With PBEsol, we obtain for the (001) surface of TaPt3Ni (C2/c) (8.9 Å film) a WF of 5.24 eV.

With EAM (force field), we obtain for Ni₈Au₃ (C2/m) an incompressibility of 142 GPa.